At the DFT-LDA level, delta′-Ti2N (I41/amd) shows a N(E) within ~0.4 eV of EF of 0.464 states/eV per atom.

At the MS0 level, Zr2Pt2Te2SSe5 (Pm) (remark: doubtful: it includes the strain energy of another functional's geometry) shows an E_mix (ref. Zr2Pt2S3Se5 and Zr2Pt2Te3Se5, both Pm) of 37.80 meV per atom.

At the MACE-MPA-0 (machine-learned potential) level, the (110) surface of Ti5RuFe4 (P4/mmm) (6.3 Å film) shows an E_surf of 2.4 J/m2.

At the DFT-LDA level, InGaSeTe (P3m1) (remark: doubtful: the gap is so narrow that the bands may be inverted) shows a hole eff. mass (directional harmonic avg.) of 0.271 mₑ.